Q: What does rev-vdW-DF2//r2SCAN+rVV10 give for AlCl3 adsorbed on hydroxylated monoclinic HfO2(-111), with 2.3 terminal OH, 2.3 bridging OH and 2.3 H2O per nm² (coverage 0.76 per nm², intact) (remark: not checked against measurements; counts from the monomer, though the vapour can be largely dimers; a bond of the surface opens)?
A: The adsorption energy (negative if bound) is -2.56 eV.

Task: estimate the HSE06-D3//r2SCAN+rVV10 result for Mo(CO)6 on α-quartz SiO2(0001) with 9.7 geminal silanols per nm² (molecular adsorption, coverage 0.70 nm⁻²) (remark: the same calculation in r2SCAN+rVV10 missed its lab check).
Answer: adsorption energy (negative if bound) -0.55 eV

Task: estimate the rev-vdW-DF2//r2SCAN+rVV10 result for NMe3 adsorbed on Si(100)-(2×1), with one OH and one H on each dimer, and every OH on the same side of the row (molecular adsorption, coverage 0.85 nm⁻²) (remark: not checked against measurements).
Answer: adsorption energy (negative if bound) -0.74 eV

Q: What does ωB97M-V//r2SCAN+rVV10 give for H2O adsorbed on bare InAs(110) (coverage 0.64 per nm², intact) (remark: the same calculation in r2SCAN+rVV10 missed its lab check)?
A: The adsorption energy (negative if bound) is -0.84 eV.

Task: estimate the RPBE-D3//r2SCAN+rVV10 result for ZrCp(NMe2)3 adsorbed on fluorinated α-Al2O3(0001), with 15.3 bridging F per nm² (coverage 0.73 per nm², intact) (remark: not checked against measurements).
Answer: adsorption energy (negative if bound) -0.64 eV